crystal  space group  system  method  largest host-atom relaxation distance [Å]
hexagonal Y$_{8}$Te  P$\bar{6}$2m  neutral interstitial tellurium ($\mathrm{Te_{i}}$), supercell size: 27 atoms  r2SCAN  0.386